First-principles data

Calculations on the band of the Al-O stretch of O bonded to Al and Mo (mixed with the antisymmetric Al-O stretch of O bonded to three Al; one mode per cell) at the reacting site after the step MoO2Cl2 → MoOCl2* + O* on clean (111) surface of aluminum (A$_{cell}$ = 1.1 nm²) with r2SCAN+rVV10 (remark: not checked against measurements; the product may have lower forms) yield a surface-normal component of the infrared intensity per cell of 0.0 km/mol.
With r2SCAN on r2SCAN+rVV10 geometries, we obtain for an O atom (bonded to C; one of 2 alike) of intact adsorbed Mo(CO)6 on clean (110) surface of tantalum (adsorbed at an areal density of 0.81/nm²) (remark: a charge-transfer final state, so the main line may lie higher) a final-state partial charge on O from Bader analysis, including the charge of the core hole of -0.72 e and a screening electrons gained by the adsorbate with the core hole (Bader count, which overstates charge transfer) of 0.86.
With r2SCAN meta-GGA, we obtain for an O atom (bonded to 4 In; 3.23 Å from the defect) at an O vacancy holding one H (charge +1; as H on metal; the missing O was bonded to 1 In, 2 Ga and 1 Zn; nearest metals Ga at 1.8 Å, Zn at 1.8 Å, In at 2.2 Å, Ga at 2.9 Å and In at 3.7 Å) in amorphous 2:1:1 indium-gallium-zinc oxide (remark: not checked against measurements; a learned potential made the glass; without the cell's charged background, about 0.2 eV higher per unit of positive charge; with the core hole its sign may differ) an O 1s BE shift (initial state only) vs. mean O BE of the defect-free film of 0.12 eV and a defect-induced initial-state shift in the O 1s binding energy of the same atom of -0.14 eV.
With RPBE, we obtain for a lutetium interstitial in LuSi (Cmcm, No. 63) (remark: the same calculation in r2SCAN missed its lab check on diffusion in compounds; its lowest form is Lu on Si's site plus Si interstitial) an activation energy for b-axis migration, measured from the lowest-lying metastable configuration on the path of 1.58 eV.
With PBEsol on HSE06 geometries, we obtain for C on O's site next to F on O's site in monoclinic ZrO2 (P21/c) (charge 0, spin 1/2, on the O site with 4 Zr at a mean 2.21 Å and the O site with 3 Zr at a mean 2.09 Å, about C1 symmetry, nucleus: C with 4 Zr at 2.20 to 2.27 Å, part of the defect and with the most spin) (remark: this charge is never the stable one) a carbon-13 contact hyperfine coupling of 28.5 MHz, a b(¹³C) (where A∥ = a + 2b) of 51.6 MHz and a site spin magnetisation (Voronoi-cell integration) of 0.621 electrons.
Calculations on the V_Si–P complex in Ni$_{2}$Si (Pnma, No. 62) with r2SCAN+rVV10 on rescaled r2SCAN geometries (remark: not checked against measurements; the lowest interstitial has a host atom off its site, which may take a high barrier to reach; in the undisturbed crystal it would dissolve less, bind to vacancies more strongly and perhaps move faster) yield a log₁₀ c$_{v}$ for 50% P trapping at 100 °C (c$_{v}$ in vacancies per host atom) of -70.0, a log₁₀ c$_{v}$ for 50% P trapping at 400 °C (c$_{v}$ in vacancies per host atom) of -39.1 and a log₁₀ c$_{v}$ for 50% P trapping at 800 °C (c$_{v}$ in vacancies per host atom) of -24.8.
With r2SCAN+rVV10, we obtain for the band of the symmetric Si-C stretch of CH3 bonded to Si (mixed with the symmetric Si-O stretch of O bonded to two Si; one mode per cell) at the reacting site before the step O-SiMe3* + AlMe2(OiPr) → O-AlMe(OiPr)* + SiMe4 (earlier: SiMe3(NMe2) binds at O-H and loses NMe2 as HNMe2) on Q³ α-cristobalite SiO$_{2}$(101) surface (4.9 SiOH nm⁻²) (A$_{cell}$ = 1.6 nm²) a mean bond distance of the stretching bonds of 1.860 Å and a bond-projected interatomic force constant in Cartesian coordinates of 15.3 eV/Å².
With r2SCAN meta-GGA, we obtain for an In atom (neighbours O at 2.06, 2.14, 2.14 and 2.27 Å; H at 1.81 Å; nearest metal Zn at 3.00 Å; 1.81 Å from the defect) at an O vacancy holding one H (charge 0; as H on metal; the missing O was bonded to 3 In; nearest metals In at 2.1 Å, In at 2.2 Å, In at 2.8 Å, In at 3.5 Å and Zn at 3.6 Å) in a-In-Zn-O (cation ratio In:Zn = 1:5) (remark: a learned potential made the glass; it may ionize in a larger cell; this form is never the stable one in HSE06) a s-projected atomic spin population (PAW sphere) of -0.001 electrons, a p-orbital spin population in the atom's PAW sphere of 0.004 electrons and a d component of the site-projected spin magnetisation (PAW sphere) of 0.003 electrons.
Calculations on the aqueous cleavage of the Sn-O bond of Sn(OH)3-OZn(OH)(H2O)2 (a cluster model of an oxide of In, Ga, Zn or Sn, such as IGZO or ITO) by HF2⁻ (3 further explicit waters, etchant at 1 mol/L, a path on which the metal first binds the new group) with LC-ωPBE-D3(BJ)/SMD//B3LYP-D4 (remark: this method missed its lab check; includes the metal's uptake of water; the metal may hold too few waters; forms with a further bridge, which can be much lower, were left out) yield a Gibbs free energy of the reactant complex relative to the separated reactants at 25 °C of -95.4 kJ mol⁻¹.
Calculations on substitutional C on the Si site near the SiO$_{2}$/4H-SiC(11-20) interface (a-SiO$_{2}$ side, 2.1 Å from interface 2, site with 4 O nearest neighbors) with HSE06 hybrid DFT (remark: one site in one model; not converged with the cell's size; this method missed its lab check) yield a U_eff (q = +1) of 0.58 eV.
Calculations on an O atom (bonded to 2 In and 1 Ga; 3.25 Å from the defect) at interstitial H (charge -1; as a hydroxyl; nearest metals In at 2.6 Å, In at 2.7 Å, Ga at 2.7 Å, In at 2.8 Å and In at 3.0 Å) in amorphous 2:1:2 indium-gallium-zinc oxide with LAK on r2SCAN geometries (remark: such values missed their lab check; a learned potential made the glass; it may ionize in a larger cell; metals trap two of the electrons, and in HSE06 such forms are almost never as stable as charge +1; includes a lasting rearrangement of the glass) yield a C_Q(¹⁷O) of -4.10 MHz.
Calculations on an F atom (bonded to 2 Zn of the surface) of reacted ClF3 (split into ClF2 (on In and O) and F (on Zn)) on clean a-InGaZnO$_{4}$ slab (adsorbed at an areal density of 0.86/nm²) with r2SCAN ΔSCF on r2SCAN+rVV10 geometries (remark: not checked against measurements; one small patch, and a learned potential made the glass; other products may be lower) yield a F 1s binding energy shift with respect to the mean F bonded to Cl in the free ClF$_{3}$ molecule (3 atoms) of -3.35 eV, an initial-state effect on the fluorine 1s binding-energy shift with respect to F bound to Cl in gas-phase ClF$_{3}$, an average over 3 such atoms of -2.16 eV and a final-state component of the F 1s core-level shift (CLS) vs. F bonded to Cl in gas-phase ClF$_{3}$, mean of 3 such atoms of -1.19 eV.
With optB88-vdW//rev-vdW-DF2, we obtain for the reaction Ru(PF3)* → Ru* + PF3* on Ru(0001) precovered with 5.9 CO per nm² (lateral cell area: 1.02 nm²) (remark: this method puts whole depositions too far uphill; a bond is so stretched that an adsorbate may be little more than its pieces; a ligand is bound by another atom than usual) a reaction energy relative to isolated adsorbed species, without coadsorbate interactions of -0.20 eV.
With transition-state theory on rev-vdW-DF2//r2SCAN+rVV10, we obtain for the reaction GeH3SiH3(g) + H* → GeH3* + SiH4(g) (exchange with a surface group; the molecule's Ge atom gives one of its own H atoms to the leaving group, and takes the surface's) at a surface Si atom on H-covered Si(001)-2×1 (2.36 nm² cell) (remark: not checked against measurements) a log10 of the reaction rate per free site (s⁻¹) from the gas phase at 1 Torr and 400 °C of -6.0, a log10 of the reaction rate per free site (s⁻¹) from the gas phase at 1 Torr and 600 °C of -4.0, a log10 of the reaction rate per free site (s⁻¹) from the gas phase at 1 Torr and 800 °C of -2.7, a log10 of the reaction rate per free site (s⁻¹) from the gas phase at 1 Torr and 1000 °C of -1.8, a log_10 k(400 °C) for barrier crossing by the adsorbed reactant (k in s⁻¹) of 2.5 and a log_10 k(600 °C) for barrier crossing by the adsorbed reactant (k in s⁻¹) of 4.9.
Calculations on brittle cleavage along a (111) sheet of Au solutes occupying Rh lattice sites in Rh (Fm-3m, No. 225) (1 Au per 4 primitive in-plane unit cells (planar density 4.0 × 10¹⁴ cm⁻²), electrically neutral cell, fracture plane between layers initially 2.19 Å apart) with r2SCAN meta-GGA (remark: r2SCAN probably overstates the clean faces' magnetism) yield a cohesive stress at a rigid separation of 0.25 Å of 25.8 GPa, a cohesive stress at a rigid separation of 0.45 Å of 30.1 GPa, a cohesive stress at a rigid separation of 0.65 Å of 28.0 GPa, a cohesive stress at a rigid separation of 0.9 Å of 22.8 GPa, a cohesive stress at a rigid separation of 1.4 Å of 12.7 GPa and a cohesive stress at a rigid separation of 2.2 Å of 4.20 GPa.
With rev-vdW-DF2, we obtain for an ordered monolayer of the thiol C6H6S (R-SH → RS* + H*, R = phenyl, H* on a surface anion) on clean rutile GeO$_{2}$(110) (2.8 × 10¹⁴ molecules/cm², 1 per cell) (remark: this kind of calculation missed its lab check; sensitive to the slab's thickness; such changes were mostly too negative) a coating-induced vacuum level shift without band bending of -1.67 eV.
With rev-vdW-DF2, we obtain for the reaction RuCl4* + H* → RuCl3* + HCl* on Ru/Si-terminated CsCl-type RuSi(110) precovered with 12.3 H per nm² (lateral cell area: 0.97 nm²) (remark: this method missed its lab check on clean surfaces' barriers; the clean surface's value is doubtful) a change in transition-state energy from the clean surface, with both energies relative to the gas of 2.01 eV.
With ωB97X-D3(BJ), we obtain for the ligand-exchange pathway from VCl$_{4}$ + Al(C$_{2}$H$_{5}$)$_{3}$ to V(C$_{2}$H$_{5}$)Cl$_{3}$ + Al(C$_{2}$H$_{5}$)$_{2}$Cl in the gas phase a transition-state entropy at 298 K and 1 bar (relative to the separated reactants, doublet path) of -180.0 J/(mol K) and a zero-point contribution to the transition-state enthalpy (relative to the separated reactants, doublet path) of 5.8 kJ/mol.
Calculations on an O atom (bonded to 3 In and 1 Zn at 2.06 to 2.16 Å) in a-In-Zn-O (cation ratio In:Zn = 1:1) (quenched structure 5, no defects) with HSE06 on r2SCAN geometries (remark: such values missed their lab check; a learned potential made the glass) yield a C_Q(¹⁷O) of -3.61 MHz.
With rev-vdW-DF2, we obtain for the band of the antisymmetric Mo-O stretch of O bonded to Cu and Mo (one mode per cell) at the reacting site after the step MoO2Cl2 → MoO2Cl* + Cl* on bare Cu(111) (0.9 nm² cell) (remark: the product may have lower forms) a mean bond distance of the stretching bonds of 1.741 Å.
Calculations on an O vacancy with 2 N in place of 2 O beside it near the interface of amorphous Al2O3 on β-Ga2O3(-201) (at a depth of 1.1 Å in amorphous Al$_{2}$O$_{3}$ from interface 1) with TASK (remark: one site in one model; one charge is only metastable; the defect moves or rebonds away from this site; includes a wider rearrangement of the stack; the same calculation in HSE06 missed its lab check) yield an ε(0/-1) above the β-Ga$_{2}$O$_{3}$ valence band maximum of 5.36 eV and an ε(0/-2) above the β-Ga$_{2}$O$_{3}$ valence band maximum of 4.79 eV.
With r2SCAN-D4/SMD//B3LYP-D4, we obtain for Si-H bond oxidation by H$_{2}$O$_{2}$ in aqueous solution (Si cluster model Si(SiH$_{3}$)$_{3}$-H) (1 extra explicit H2O, etchant concentration 1 mol/L, multi-step oxidative route) (remark: this method missed its lab check) a Gibbs free energy of the reactant complex relative to the separated reactants at 25 °C of 28.1 kJ mol⁻¹, a Gibbs energy of activation Δ‡G for TS1 measured from the isolated reactants (formation of the Si-O bond, 25 °C) of 138.0 kJ mol⁻¹, a Gibbs free energy of the intermediate (adduct) relative to the separated reactants at 25 °C of 127.3 kJ mol⁻¹, a G(TS2) − G(separated reactants) at 25 °C (TS2: H–O formation, Si–H and O–O cleavage) of 125.6 kJ mol⁻¹ and a ΔG$_{PC}$ relative to isolated reactants (T = 25 °C) of -378.1 kJ mol⁻¹.
Calculations on a zirconium-on-aluminum substitution complexed with a magnesium-on-aluminum substitution in alpha-Al$_{2}$O$_{3}$ (R-3c, No. 167) (q = +1, S = 1/2, approximately C1 symmetry) with DD-PBE0 on HSE06 geometries yield a total net spin on aluminum atoms of -0.02 electrons, a total net spin on magnesium atoms of 0.01 electrons, a total net spin on oxygen atoms of 1.02 electrons and a total net spin on zirconium atoms of 0.00 electrons.
With r2SCAN+rVV10, we obtain for the band of the skeletal bend at N bonded to two Au and two C (mixed with the rock of CH3 bonded to N; the higher in wavenumber of 2 such; one mode per cell) at the reacting site after the step SiMe3(NMe2) → SiMe3* + NMe2* on clean (111) surface of gold (A$_{cell}$ = 1.2 nm²) (remark: such values missed their lab check in r2SCAN+rVV10; the real surface's full reconstruction is left out; the product may have lower forms) a harmonic frequency of 488 cm^-1 and a harmonic frequency with H replaced by D of 408 cm^-1.
Calculations on Na on Ga's site in β-Ga2O3 (C2/m) (on the Ga site with 6 O neighbours at a mean 2.00 Å, net spin 1 μB at charge +1 and 0 μB at charge 0) with HSE06 hybrid DFT (remark: such values missed their lab check) yield a relaxation energy in charge state +1, from the equilibrium geometry of charge state 0 of 1.00 eV, a Huang–Rhys factor for lattice relaxation after the charge-state change 0 → +1, evaluated in charge state +1 of 27, a 1D effective phonon energy ħΩ, charge +1, +1/0 CCD of 30 meV, a relaxation energy in charge state 0, from the equilibrium geometry of charge state +1 of 1.33 eV, a Huang–Rhys factor for lattice relaxation after the charge-state change +1 → 0, evaluated in charge state 0 of 33 and a 1D effective phonon energy ħΩ, charge 0, +1/0 CCD of 35 meV.
With PBEsol on HSE06 geometries, we obtain for La on Hf's site next to Zr on Hf's site in monoclinic HfO2 (P21/c) (charge 0, spin 1/2, about C1 symmetry, nucleus: Hf with 7 O at 2.03 to 2.22 Å, 3.12 Å from the atom with the most spin) a site spin magnetisation (Voronoi-cell integration) of -0.003 electrons.
Calculations on H_i point defect near the interface of a-ZrO$_{2}$ on a-Al$_{2}$O$_{3}$ (1.6 Å deep in the amorphous ZrO$_{2}$ measured from interface #2, number of bonds: 1 to O for charge +1 e, 2 to Zr for charge -1 e) with HSE06 hybrid DFT (remark: one site in one model; the H stays a proton, with its electrons on the stack's own atoms) yield an integrated spin density in charge state 0 of 1 μB, a distance from the H atom to its nearest bonded neighbor, O, in the 0 charge state of 0.982 Å, a partial charge of the hydrogen atom from intrinsic atomic orbitals, charge state 0 of 0.36 e and a Hirshfeld spin moment of the Zr atom carrying the most spin, charge state 0 of 0.38 μB.
With PBEsol on r2SCAN geometries, we obtain for Zn_Ta substitutional defect in amorphous Ru$_{50}$Ta$_{50}$ (averaged over sites) (remark: the same calculation in r2SCAN missed its lab check; a learned potential made the glass; only 2 sites gave a value; sites were chosen for an easy hop of the host's atom) a relative activation energy for vacancy hopping vs Ta (barrier difference less binding) of -0.61 eV.
With HSE06 hybrid DFT, we obtain for a near-interface Si vacancy in HfO$_{2}$/Si(001) (4.6 Å into the Si from interface 2, the lower (001) face of Si against HfO2, at a site bonded to 4 Si) (remark: one site in one model; this method missed its lab check) an isotropic Si-29 hyperfine coupling constant of the atom with the largest spin density, charge state +1 of -261.6 MHz.
Calculations on a sulfur vacancy complexed with an aluminum-on-zinc substitution in cubic ZnS (lowest-energy configuration for each charge state) with HSE06 hybrid DFT (remark: the pair may not be bound; not checked against measurements) yield a ΔE^f (q = +1, E$_{F}$ = E$_{v}$, hydrostatic, ΔV/V$_{0}$ = -1.5%) of -53 meV, a ΔE^f (q = +1, E$_{F}$ = E$_{v}$, hydrostatic, ΔV/V$_{0}$ = +1.5%) of 38 meV, an E$_{f}$(ε) − E$_{f}$(0) for charge state q = +1 with E$_{F}$ at the VBM, biaxial strain ε = -2% in the (001) plane, most favorable orientation of -102 meV, an E$_{f}$(ε) − E$_{f}$(0) for charge state q = +1 with E$_{F}$ at the VBM, biaxial strain ε = +2% in the (001) plane, most favorable orientation of 81 meV, a change in defect formation energy at -1% strain under uniaxial stress along [110] for charge state +1, most favorable orientation, Fermi level at the VBM of -30 meV and a change in defect formation energy at +1% strain under uniaxial stress along [110] for charge state +1, most favorable orientation, Fermi level at the VBM of 17 meV.
With B3LYP-D4/C-PCM, we obtain for the second transition state for Ge–Si bond cleavage by aqueous F⁻ in the SiGe cluster model GeH$_{2}$F-SiH$_{3}$ (3 further explicit waters, etchant at 1 mol/L, direct path with no adduct; at this point: H transfer) a germanium–silicon separation along the bond to the leaving group of 4.386 Å and a magnitude of the imaginary wavenumber of 1007 cm^-1.
With HISS, we obtain for an oxygen vacancy complexed with a scandium-on-hafnium substitution in ordered Hf$_{0.5}$Zr$_{0.5}$O$_{2}$ (Pc, No. 7) (O site, 2 Hf + 2 Zr neighbours at a mean 2.19 Å, net moment 0 μB at charge -1 and 1 μB at charge -2) (remark: the pair isn't bound at some charges; such values missed their lab check) a relaxation energy in charge state -1, from the equilibrium geometry of charge state -2 of 0.90 eV, a Huang–Rhys factor for lattice relaxation after the charge-state change -2 → -1, evaluated in charge state -1 of 21, a 1D effective phonon energy ħΩ, charge -1, -1/-2 CCD of 35 meV and a 1D effective phonon energy ħΩ, charge -2, -1/-2 CCD of 33 meV.